With r²SCAN, we obtain for TiW [Cmmm] (+2.4% shear strain between [010] and [100]) a N(E) within ~0.2 eV of E_F of 1.276 states/eV per atom and an average v_F of 4.247 10⁵ m/s.
With LDA, we obtain for TaSi4C5 [P3m1] (+1.5% biaxial strain in the (0001) plane) a N(E) within ~0.2 eV of E_F of 0.268 states/eV per atom.
Calculations on Fe₄CdB₄Pb [Cmmm] with PBEsol yield a N(E) within ~0.2 eV of E_F of 0.598 states/eV per atom, a spin polarization near E_F of -3.73 % and a largest local magnetic moment (spin contribution) of 1.106 μ_B.
Calculations on TaW₂ [Fmmm] (-1.2% biaxial strain in the (001) plane) with PBE yield a N(E) within ~0.2 eV of E_F of 0.448 states/eV per atom, an average v_F of 7.635 10⁵ m/s, an E_strain of 6.316 meV/atom and a mean in-plane stress σ_∥ (positive = tensile) of -5.253 GPa.
With LDA, we obtain for Pt₃PdGe₂Si₂ [Pm] (+1.5% biaxial strain in the (010) plane, other dimensions held) a N(E) within ~0.2 eV of E_F of 0.267 states/eV per atom, an E_strain of 7.948 meV/atom and a mean in-plane stress σ_∥ (positive = tensile) of 5.504 GPa.
With PBE+D3(BJ), we obtain for SbVSe4 [P-6m2] (-2% biaxial strain in the (0001) plane) a N(E) within ~0.2 eV of E_F of 0.453 states/eV per atom, a spin polarization near E_F of -28.42 %, a largest local magnetic moment (spin contribution) of 0.926 μ_B, an E_strain of 7.719 meV/atom and a mean in-plane stress σ_∥ (positive = tensile) of -2.494 GPa.
With PBEsol, we obtain for MnFeCo₃Pd₃ [P4mm] (on the lattice of MnFeCo3Ni3) a N(E) within ~0.2 eV of E_F of 1.149 states/eV per atom, a spin polarization near E_F of 23.75 % and a largest local magnetic moment (spin contribution) of 2.749 μ_B.
Calculations on HfTiN2 [Pmmn] with PBEsol yield a N(E) within ~0.2 eV of E_F of 0.374 states/eV per atom.
With PBE, we obtain for Mg₄CuSe₅ [I4/mmm] a N(E) within ~0.2 eV of E_F of 0.333 states/eV per atom.
Calculations on cobalt monoboride (CoB) [Pnma] (-1.2% uniaxial strain along [100]) with PBEsol (remark: doubtful) yield a N(E) within ~0.2 eV of E_F of 0.149 states/eV per atom.
Calculations on TiWGe [P-62m] (+0.5% biaxial strain in the (11-20) plane) with PBEsol yield a N(E) within ~0.2 eV of E_F of 0.888 states/eV per atom, an E_strain of 0.487 meV/atom and a mean in-plane stress σ_∥ (positive = tensile) of 1.191 GPa.
Calculations on NbWIr6 [P-6m2] (+2% uniaxial strain along [0001]) with WC yield a N(E) within ~0.2 eV of E_F of 0.472 states/eV per atom.
Calculations on PbGe [I-4m2] (on the lattice of PbSn) with PBE+SOC yield a N(E) within ~0.2 eV of E_F of 0.688 states/eV per atom and an average v_F of 8.964 10⁵ m/s.
With r²SCAN, we obtain for ordered SnCd₀.₅Zn₀.₅O₂ [P4/mmm] a N(E) within ~0.2 eV of E_F of 0.154 states/eV per atom.
With r²SCAN, we obtain for BaZrAg₂Sb₄ [P4mm] a N(E) within ~0.2 eV of E_F of 0.341 states/eV per atom.
Calculations on WHfS₄ [P3m1] (on the lattice of WHfSe4) with rev-vdW-DF2 yield a N(E) within ~0.2 eV of E_F of 0.304 states/eV per atom.
Calculations on Ta₂Si₃C₅ [R3m] with PBE yield a N(E) within ~0.2 eV of E_F of 0.455 states/eV per atom.
Calculations on gallium-I (-1% biaxial strain in the (100) plane) with LAK yield a N(E) within ~0.2 eV of E_F of 0.199 states/eV per atom and an average v_F of 8.305 10⁵ m/s.
Calculations on NbWTe₄ [P-6m2] (+1% uniaxial strain along [1-100]) with rev-vdW-DF2 yield a N(E) within ~0.2 eV of E_F of 0.578 states/eV per atom, an E_strain of 0.715 meV/atom and an axial stress under uniaxial loading (tensile positive) of 1.005 GPa.
Calculations on Pt3Ni2Ge2Si3 [Cmmm] with LDA yield a N(E) within ~0.2 eV of E_F of 0.407 states/eV per atom.
Calculations on LiSb2GaSe5 [P3m1] with r2SCAN+rVV10 yield a N(E) within ~0.2 eV of E_F of 0.212 states/eV per atom.
Calculations on CoPtNiSi₆ [P3m1] with r²SCAN yield a N(E) within ~0.2 eV of E_F of 0.155 states/eV per atom.
Calculations on V₆CN₂ [P312] with PBE yield a N(E) within ~0.2 eV of E_F of 0.508 states/eV per atom.
With PBE, we obtain for Ta4VC5 [I4/mmm] (+3% uniaxial strain along [100]) a N(E) within ~0.2 eV of E_F of 0.427 states/eV per atom, an E_strain of 14.40 meV/atom and an axial stress under uniaxial loading (tensile positive) of 13.94 GPa.